an intermediate of the gas-phase ligand exchange HfI4 + TiCl4 → HfClI3 + TiCl3I (singlet, with both the old and the new bonds) was studied in ωB97M-V//ωB97X-D3(BJ) (remark: not checked against measurements), where its relative enthalpy ΔH at 298 K (isolated reactants taken as zero) equals -1.4 kJ/mol. Within rev-vdW-DF2 + harmonic transition-state theory, B out-diffusion at the W(100) surface (1.2 B nm⁻², initial state: lowest-energy site 2.15–4.3 Å deep, final state: lowest-energy site ≤ 2.15 Å deep) (remark: not checked against measurements; a lower route may have been missed) is found to have a common logarithm of the first-order rate constant (s⁻¹) at 200 °C of -5.8, a common logarithm of the first-order rate constant (s⁻¹) at 300 °C of -2.5 and a common logarithm of the first-order rate constant (s⁻¹) at 400 °C of -0.1. Within r²SCAN, NbAl3 (space group I4/mmm) (D022 structure, under a constant hydrostatic pressure of 4 GPa, in tension along [001], other stresses relaxed, stress and strain counted from the hydrostatic state) (remark: past the first instability in r2SCAN) is found to have a strain perpendicular to both the pulling direction and [100] at 32.5% axial extension of -2.2 %. Within r2SCAN+rVV10, the etch step (*C)3Si• + PF5(g) → (*C)3SiF + PF4(g) (the dangling bond taking F from PF5) on 4H-SiC(0001):H (1 H per top Si) (simulation box with 0.98 nm² in-plane area) (remark: on the hexagonally stacked one of this polytype's two terraces) is found to have a vacuum-aligned highest occupied level of the product slab, free of gaseous products of -6.31 eV, a lowest unoccupied energy level of the slab relative to vacuum after the reaction step and removal of any gaseous product of -3.49 eV and a change in outward dipole moment per cell after the reaction step and removal of any gaseous product, relative to the surface before the step of -0.10 e Å. Within ωB97X-D3(BJ), an intermediate in the gas-phase formation of TaH2(CH3)Cl2 and BH2CH3 from TaH(CH3)2Cl2 and BH3 via ligand exchange (total spin 0, having both the existing and the new bonds) is found to have a B–C distance (bond formed in the reaction) of 1.64 angstrom and a B–C Mayer BO (bond made in the reaction) of 0.93. Within r²SCAN, Hf0.75Zr0.25O2:Ti (Pca2₁, Ti on 6.25% of cation sites) (zero stress, single Hf23Zr7Ti2O64 SQS, single domain, axis 1 ∥ long axis, axis 3 ∥ P (fluorite reference)) (remark: not checked against measurements) is found to have a stiffness coefficient C11 of 315 GPa, a stiffness coefficient C22 of 393 GPa, a stiffness coefficient C33 of 388 GPa, a stiffness coefficient C23 of 118 GPa, a stiffness coefficient C13 of 78 GPa and a stiffness coefficient C12 of 112 GPa. An ordered monolayer of the carboxylic acid C13H23F3O2 (R-COOH → RCOO* + ½ H2, R = 12,12,12-trifluorododecyl) on pristine (111) facet of Pt (coverage 3.75 molecules nm⁻², 1 per surface cell) was studied in r2SCAN+rVV10 on rev-vdW-DF2 geometries (remark: not checked against measurements), where its average reaction energy per adsorbate (uncoated surface and gas as reference, negative = favourable) equals -1.39 eV and its φ (uncoated substrate) equals 5.84 eV. An O atom (bonded to 3 Ga at 1.84 to 2.02 Å) in a-In–Ga–Zn–O with cation ratio In:Ga:Zn = 1:4:1 (non-defective cell, melt-quench realization 3) was studied in LAK on r2SCAN geometries (remark: such values missed their lab check; a learned potential made the glass), where its C_Q (e²qQ/h) of ¹⁷O equals 5.84 MHz. initially bare Ru(10-10), after adsorbing 2.2 F per nm² (0.92 nm² cell) was studied in RPBE//r2SCAN+rVV10 (remark: not fully relaxed; r2SCAN+rVV10 missed its lab check on level shifts; r2SCAN+rVV10's magnetism here may be an artefact), where its surface work function equals 5.18 eV and its shift in work function (ΔΦ) caused by the surface modification equals 0.61 eV. Dissolved La in Ti5Si3 (space group P63/mcm) (rich limits set by the pure elements or spontaneous vacancies, ignoring other compounds) was studied in r²SCAN (remark: this method missed its lab check; this route is in doubt), where its activation energy for Ti-vacancy-mediated diffusion at equilibrium under Ti-rich conditions, referenced to the most stable site equals 5.38 eV and its equilibrium activation energy Q for diffusion via Ti vacancies in the Si-rich limit, measured from its lowest-energy site equals 4.07 eV. Within PBEsol on r2SCAN+rVV10 geometries, rutile-phase TiO2 containing 1 V in place of Ti and 1 N in place of O per 16 formula units (lowest in energy of the arrangements tried, relaxed to σ_ij = 0, Cm space group, indexed on the ideal rutile cell with a ≤ b) (remark: not checked against measurements) is found to have an average Born effective charge of O along the a axis of -3.12 e, a bb component of the Born effective charge tensor averaged over O sites of -3.12 e, an average dynamical effective charge of oxygen in the c direction of -3.74 e, an average Born effective charge of N along the a axis of -2.40 e, a bb component of the Born effective charge tensor averaged over N sites of -2.40 e and an average dynamical effective charge of nitrogen in the c direction of -3.22 e. Within PW6B95-D3(BJ)//ωB97X-D3(BJ), the gas-phase protolysis Co(EtCp)2 + HCl → Co(EtCp)Cl + EtCpH (EtCpH: 1-ethylcyclopentadiene) (remark: the same calculation in ωB97M-V missed its lab check on transition metals' reaction enthalpies) is found to have a heat of reaction ΔH at 298 K of 11.5 kJ/mol. Within PBEsol, a supported Sn_6 cluster on a single layer of WS2 (unreacted adsorbed state) (remark: the same calculation in r2SCAN+rVV10 missed its lab check; the flat form isn't level) is found to have a ΔE(upright or heaped − flat-lying) of -1.14 eV. Within PBEsol on rescaled r2SCAN geometries, one Ar atom captured by the Ni monovacancy in Ni-Al compound Ni2Al3 (space group P-3m1) (Ar next to 6 Al and 1 Ni, host Al displaced off the lattice sites, including the vacancy's formation, Ar taken from Ar gas, removed Ni referred to the pure element) (remark: not checked against measurements) is found to have an E_sol (no ZPE) of 7.01 eV and a ZPE-corrected solution energy (ZPE from r2SCAN) of 7.03 eV. The band of the bend of OH bonded to Al (mixed with the motion of the slab's own bonds; the lower in wavenumber of 2 such; one mode per cell) at the reacting site before the step Al-O-H* + HfCl4 → Al-O-HfCl3* + HCl (earlier: AlMe3 monomer binds at O-H and loses Me as CH4, then H2O replaces the grafted group's Me with OH, releasing CH4 (twice)) on hydroxylated α-cristobalite SiO2(101) (single silanols, 4.9 OH/nm²) (computational cell 1.6 nm² in area) was studied in PBEsol (remark: not checked against measurements; less sure, as it couples to atoms that were held; rough, from few k-points), where its IR intensity per cell summed over both in-plane directions equals 100 km/mol. Within TASK, N on O's site near the interface of SiO2 on the polar faces of Al0.25Ga0.75N (2.2 Å into the amorphous SiO2 from interface 1, the metal face, (0001), of Al0.25Ga0.75N against SiO2, at a site bonded to 2 Si) (remark: one site in one model; includes a wider rearrangement of the stack; the same calculation in HSE06 missed its lab check) is found to have a Fermi level position above the Al0.25Ga0.75N VBM where the stable charge state changes between +2 and +1 of 0.26 eV and a Fermi level position above the Al0.25Ga0.75N VBM where the stable charge state changes between 0 and -1 of 0.38 eV.